DFT results

Formula; System; Functional; Remark; Contrib. of named motion to band [%]
α-cristobalite SiO2(101) with 4.9 single silanols per nm²; "band of the bend of OH bonded to Si (mixed with the Si-O stretch of OH bonded to Si; the 4th highest in wavenumber of 4 such; one mode per cell) at the reacting site after the step O-Ru(C5H5)* + HCOOH → O-Ru(O2CH)* + CpH (earlier: RuCp2 binds at O-H and loses Cp as CpH), 1.6 nm² cell"; r2SCAN+rVV10; the product may have lower forms; 66
bare Si(001)-2×1; "band of the symmetric Si-Cl stretch of Cl bonded to Si (mixed with the Si-Si stretch of SiH bonded to two Cl and Si; one mode per cell) at the reacting site after the step SiH2Cl2(g) → SiHCl2* + H* (at the two atoms of one dimer (bare Si and bare Si)), lateral cell size 2.4 nm²"; r2SCAN+rVV10; the product may have lower forms; 59
O/Ru(0001) at θ = 1/4 ML, hcp hollow sites, (2×2); "band of the bend of CH bonded to two C and Pt (mixed with the C-C stretch of CH bonded to two C and Pt; the highest in wavenumber of 7 such; one mode per cell) at the reacting site after the step Pt(MeCp)Me3 → Pt(MeCp)Me2* + Me*, lateral cell size 1.0 nm²"; r2SCAN+rVV10; the product may have lower forms; 49
β-Si3N4(0001) with 6.0 NH2 and 6.0 NH per nm²; "band of the skeletal bend at CH bonded to two C (the 2nd highest in wavenumber of 3 such; one mode per cell) at the reacting site after the step N-H* + SiPh(OMe)3 → N-SiPh(OMe)2* + MeOH, 1.5 nm² cell"; r2SCAN+rVV10; the product may have lower forms; 66
W(110) with no preadsorbed species; band of the rock of CH3 bonded to C (4 modes per cell) at the reacting site after the step Ru(dmbd)(CO)3 → Ru(dmbd)(CO)2* + CO* (dmbd = 2,3-dimethylbutadiene), lateral cell size 1.1 nm²; r2SCAN+rVV10; the product may have lower forms; 66
Ir(111) with no preadsorbed species; "band of the skeletal bend at B bonded to two F and Ir (mixed with the Ir-B stretch of B bonded to two F and Ir; symmetric B-F stretch of F bonded to B; the higher in wavenumber of 2 such; one mode per cell) at the reacting site before the step F* + BF2* → BF3 (earlier: BF3 dissociates at its bond to F), lateral cell size 1.0 nm²"; r2SCAN+rVV10; -; 54
Mo(110) with no preadsorbed species; "band of the rock of CH3 bonded to C (the highest in wavenumber of 3 such; one mode per cell) at the reacting site after the step AlMe2(OiPr) → AlMe(OiPr)* + Me*, lateral cell size 1.1 nm²"; r2SCAN+rVV10; the product may have lower forms; 68